Compound  Space group  System  Theory  Remark  Result
Y₇CoAl₂₄O₄₈  No. 5  -  r²SCAN  -  formation energy -3.34 eV per atom
BaMg₂GaSi  No. 107  (001) face  RPBE  -  adsorption energy of CO by RPBE -0.81 eV
MnFe3Al4  I4/mmm  (110) surface  r²SCAN  on the MnFeAl2 side of (110), next to Fe  barrier to splitting gaseous CH4 in r2SCAN 1.115 eV; transition-state energy for splitting CH4 in r2SCAN 1.12 eV
primitive tetragonal YRh₄B₄  -  -  r²SCAN  -  bulk modulus 243 GPa
CuMg₇Sc₁₆O₃₂  No. 215  (110) face  r²SCAN  -  surface energy 1.70 J/m²
Fe₅Ge₂B  No. 140  -  r²SCAN  -  share of the equilibrium shape on {001} 5.3 %
In₂(CN₂)₃  No. 167  -  the study of doping limits (r2SCAN, against HSE06's band edges)  -  n-type doping limit below the conduction-band bottom -0.36 eV; p-type doping limit above the valence-band top 1.38 eV; higher doping limit 1.38 eV
Ho₅Si₃C  No. 193  -  r²SCAN  -  volume 21.6 Å³ per atom
ZrTa₂₄W₇  No. 225  -  r²SCAN  -  formation energy -0.01 eV per atom
Sr₂Al₂O₅  No. 46  -  HSE  -  theoretical least direct gap 4.57 eV
K₄CdP₂  No. 166  -  r²SCAN  -  bulk modulus 18 GPa
orthorhombic calcium zirconium trioxide  No. 62  -  DD-r2SCANH with spin-orbit coupling  -  excess of the least direct gap over the band gap by DD-r2SCANH 0.00 eV